DFT results

4H-SiC in P63mc, Gd on C's site, 4H polytype, quasi-cubic (k) C site, charge +2, 1 unpaired electron, Gd relaxed off the site
functional: GGA-PBEsol
remark: from a small supercell, whose images affect the defect strongly; rough, as its distortion may be an artifact of one k-point
shortest Gd–Si distance among the neighbors of Gd and of its initial site: 2.37 Å
Gd–Si stretching force constant for the nearest Si among the neighbors of Gd and of its initial site: 15.2 eV/Å²
interatomic distance from Gd to its 2nd nearest Si among the neighbours of Gd and of its original site: 2.39 Å
spring constant for stretching between gadolinium and the 2nd closest silicon atom adjacent to it or to its initial position: 17.0 eV/Å²
shortest Gd–C distance among the neighbors of Gd and of its initial site: 2.44 Å
Gd–C stretching force constant for the nearest C among the neighbors of Gd and of its initial site: 5.9 eV/Å²